With r²SCAN+rVV10, with independent particles, we obtain for Cu3SbSe4 (I-42m) a film's extinction coefficient k at 365 nm of 1.58 and a film's refractive index n at 365 nm of 2.50.
With r²SCAN+rVV10 with the gap of HSE06, with independent particles, we obtain for InMgCuTe3 (Cm) a film's extinction coefficient k at 365 nm of 0.83 and a film's refractive index n at 365 nm of 2.87.
Calculations on Ag7Te3Se (Cm) with r²SCAN+rVV10, with independent particles yield a film's extinction coefficient k at 365 nm of 1.41 and a film's refractive index n at 365 nm of 3.14.
With r²SCAN+rVV10, with independent particles, we obtain for PdY2Sb2 (P-4m2) a film's extinction coefficient k at 365 nm of 1.93 and a film's refractive index n at 365 nm of 2.96.